Within DFT-r2SCAN, orthorhombic Ru3Ta2W [Amm2] is found to have an enthalpy of formation of -0.09 eV per atom.
Within DFT (LDA), tetragonal Al3CoPt2 [P4/mmm] (uniaxial strain ε = -1.5% along [110]) is found to have a mean density of states in a window of roughly ±0.2 eV centred on EF of 0.474 states/eV per atom.